Calculated properties

Platinum replacing nickel (Pt_Ni) (site 2 of 3) in Fe2Pd3Ni3 in Pmmm, orthorhombic (1/12 substitution) was studied in DFT (PBEsol), where its average DOS within approximately ±0.4 eV of the Fermi level equals 0.932 states/eV per atom, its spin polarization around the Fermi energy equals -60.24 %, its net spin magnetisation per cell equals 36.89 Bohr magnetons and its maximum spin magnetic moment on a single atom equals 3.143 Bohr magnetons.
Aluminum replacing arsenic (Al_As) in Ni7GaAs2 in I4/mmm, tetragonal (1/10 substitution) was studied in SG4 (remark: doubtful: it includes the strain energy of another functional's geometry), where its ΔE_sub equals 0.5 eV.